| Crystal | Space group | System | Theory | Electronic density of states near the Fermi level (within about 0.4 eV) [states/eV per atom] |
|---|---|---|---|---|
| rocksalt cadmium selenide | - | - | vdW-DF-cx | 0.326 |
| Sr₂Rh₄CuSb₃ | P4̄m2 | neutral Sr vacancy (V_Sr), 30-atom cell | vdW-DF3-opt1 | 0.665 |